largely disordered AuTl–amorphous ZrO$_{2}$ interface, interfacial oxygen 4.5 nm⁻²; r²SCAN (remark: a learned potential made the glass); vacuum work function of the separated metal slab 4.555 eV
largely disordered CaPd on amorphous HfO2 with 2 O/nm² between them; r²SCAN (remark: a learned potential made the glass); vacuum work function of the separated metal slab 3.010 eV; work of separation with slabs frozen at the interface geometry 3.172 J/m²
crystalline Zr$_{3}$ScN$_{4}$–amorphous Al$_{2}$O$_{3}$ interface; r²SCAN (remark: a learned potential made the glass); vacuum work function of the separated metal slab 2.019 eV; work of separation with slabs frozen at the interface geometry 1.741 J/m²
crystalline MoZrN2 on amorphous Al2O3 with 2 O/nm² between them; r²SCAN (remark: a learned potential made the glass); vacuum work function of the separated metal slab 4.543 eV; work of separation with slabs frozen at the interface geometry 3.279 J/m²
crystalline CrPd–amorphous HfSiO$_{4}$ interface, interfacial oxygen 4.5 nm⁻²; r²SCAN (remark: a learned potential made the glass); vacuum work function of the separated metal slab 5.314 eV; work of separation with slabs frozen at the interface geometry 1.932 J/m²
crystalline Ir3Rh on amorphous Al2O3 with 4.5 O/nm² between them; r²SCAN (remark: a learned potential made the glass); vacuum work function of the separated metal slab 6.112 eV; work of separation with slabs frozen at the interface geometry 1.552 J/m²
crystalline WZrN$_{2}$–amorphous ZrO$_{2}$ interface, interfacial oxygen 7 nm⁻²; r²SCAN (remark: a learned potential made the glass); vacuum work function of the separated metal slab 4.853 eV
crystalline TaAlN2 on amorphous Al2O3 with 4.5 O/nm² between them; r²SCAN (remark: a learned potential made the glass); vacuum work function of the separated metal slab 5.655 eV
crystalline AgPt on amorphous ZrO2 with 7 O/nm² between them; r²SCAN (remark: a learned potential made the glass); vacuum work function of the separated metal slab 5.715 eV; work of separation with slabs frozen at the interface geometry 2.226 J/m²
largely disordered Cr3Zr on amorphous ZrO2; r²SCAN (remark: a learned potential made the glass); vacuum work function of the separated metal slab 3.655 eV; work of separation with slabs frozen at the interface geometry 4.162 J/m²
crystalline HfNb on amorphous Al2O3; r²SCAN (remark: a learned potential made the glass); vacuum work function of the separated metal slab 3.580 eV; work of separation with slabs frozen at the interface geometry 3.310 J/m²
Co$_{3}$Ca–amorphous ZrO$_{2}$ interface; r²SCAN (remark: a learned potential made the glass); vacuum work function of the separated metal slab 2.849 eV; work of separation with slabs frozen at the interface geometry 2.822 J/m²